Calculated properties

compound; space group; system; method; Seebeck coefficient at 600 K (doping 1e+18 per cm³) [μV/K]; Seebeck coefficient at 600 K (doping 1e+19 per cm³) [μV/K]; Seebeck coefficient at 600 K (doping 1e+20 per cm³) [μV/K]; Seebeck coefficient at 600 K (doping 1e+21 per cm³) [μV/K]
hexagonal AgAuIn2O4; P-6m2, #187; p-type carriers; HSE06 + spin-orbit coupling; 431; 538; 346; 150